Li2Pt3SN8 (space group R-3m)
functional: PET-MAD-S 1.6 (machine-learned potential)
compression modulus: 154 GPa